Computed values

optB86b-vdW gives PbCd3SeS3 [Cm] (remark: doubtful: it includes the strain energy of another functional's geometry) an E_mix (ref. PbCd3S4 and PbCd3Se4, both Cm) of 0.177 meV atom⁻¹.
LDA gives the (101) face of Ba3Mg2 [P4/mmm, No. 123] (film thickness 16.8 Å) a density of states N(E) averaged over approximately E_F ± 0.2 eV of 0.983 states/eV per atom.
HSE12s predicts that the (11-20) face of LaYGeSe [R3m, No. 160] (film thickness 4.2 Å) has a computed E_g of 0.82 eV.
PBEsol predicts that the (11-20) face of Ni3InBi [P-6m2, No. 187] (film thickness 6.4 Å) has a density of states N(E) averaged over approximately E_F ± 0.2 eV of 0.850 states/eV per atom.
r2SCAN predicts that MnFe5GeGa [Amm2, No. 38] (remark: doubtful: it includes the strain energy of another functional's geometry) has an E_mix (ref. Mn6GeGa and Fe6GeGa, both Amm2) of 10.58 meV atom⁻¹.
HSE06 predicts that a vanadium-for-niobium substitution (12-fold site) in Be2Nb3 [P4/mbm, No. 127] (1 in every 18 substituted) has a density of states N(E) averaged over approximately E_F ± 0.4 eV of 0.767 states/eV per atom.
r2SCAN gives the (100) face of RhCo [I41/amd, No. 141] (film thickness 5.4 Å) (remark: doubtful) a γ_surf of 2.36 J/m^2.
HSE06 gives CdZnO2 [Cmmm, No. 65] a computed largest eigenvalue gap in the neighborhood of the Fermi level of 1.587 eV and a computed occupied-unoccupied gap of 1.587 eV.
Stillinger-Weber (force field) gives Cd4ZnSe2Te3 [Imm2] a volume of 30.2 Å^3/atom.
OFR2 predicts that Bi substituting for Cu in Cu2HgSiSe4 [Pmn21] (1 in 8) (remark: doubtful: it includes the strain energy of another functional's geometry) has an energy of substitution of 1.93 eV.
PBEsol predicts that a cadmium-for-indium substitution in TlSe-type InGaTe2 (1 in every 8 substituted) has an energy of substitution of 0.48 eV.
r2SCAN predicts that the (11-20) surface of Ti2CoAl [R3m] (8.5 Å film) (remark: doubtful) has a magnetization M of 0.32 μB/atom.
PBEsol predicts that a neutral Cr vacancy in KCr4O8 [I4/m] (26-atom cell) has a density of states N(E) averaged over approximately E_F ± 0.4 eV of 0.340 states/eV per atom, a spin polarisation in the vicinity of the Fermi level of 95.78 %, a total spin magnetic moment of the cell of 12 μ_B and a largest atomic spin magnetic moment of 1.737 μ_B.
r2SCAN predicts that In4AlP3Sb2 [Imm2, No. 44] has a volume of 28.1 Å^3/atom.
LDA gives the (101) face of rutile-type IrO2 (film thickness 10.3 Å) a vacuum work function of 5.62 eV.
r2SCAN predicts that a (100) film of CoSe2 (about 9 Å thick, with Te for the outermost Se) has a density of states N(E) averaged over approximately E_F ± 0.2 eV of 0.588 states/eV per atom.
r²SCAN+SOC gives the (10-10) face of Hf3AuCu2Zn3 [P-62m, No. 189] (film thickness 6.0 Å) a density of states N(E) averaged over approximately E_F ± 0.2 eV of 1.106 states/eV per atom.
r2SCAN gives a neutral indium monovacancy (site 1 of 2) in In3AlAs4 [I-42m, No. 121] (relative to the pure elements, supercell of 40 atoms) (remark: doubtful) a formation enthalpy of 4.13 eV.
r²SCAN+rVV10+SOC gives the (100) surface of CsGaH4 [Pnma] (9.9 Å film) (remark: doubtful: it includes the strain energy of another functional's geometry) a γ_surf of 0.21 J/m^2.
PET-OMAD-S (machine-learned potential) gives Li3Ag4Au4 [Cm] a Voigt–Reuss–Hill shear modulus of 33.77 GPa, a Young's modulus E in the Hill approximation of 90.51 GPa, a maximum zone-centre vibrational frequency of the computational cell of 341.2 1/cm, an E_mix (ref. Li3Au8 and Li3Ag8, both C2/m) of -26.68 meV atom⁻¹, a ν_H of 0.340 and a longitudinal sound velocity v_l (polycrystalline) of 3.442 km s⁻¹.
PET-OMAD-S (machine-learned potential) predicts that an indium-for-tin substitution (next to 1 Ag and 5 Sb) in AgSn5Sb4 [Fmmm, No. 69] (1 in every 15 substituted) has an energy of substitution of 0.07 eV.
r2SCAN gives a germanium-for-silicon substitution (next to 7 Hf, 1 Ni and 1 Si) in Hf3NiSi3 [C2/m, No. 12] (1 in every 18 substituted) a lattice parameter a of 9.736 Å, a cell parameter along the b axis of 3.808 Å, a unit-cell parameter c of 12.80 Å, an average distance from the dopant site to its 9 nearest neighbors of 2.702 Å and a per-atom volume change ΔV/V_0 of 0.312 %.
r2SCAN gives Bi substituting for Si in La4SiAs2Se [P2/m] (1 in 4) an energy of substitution of -1.17 eV.
LDA gives the (100) face of U2Co2Sn [P4/mbm, No. 127] (film thickness 3.6 Å) (remark: doubtful: it includes the strain energy of another functional's geometry) a γ_surf of 2.18 J/m^2.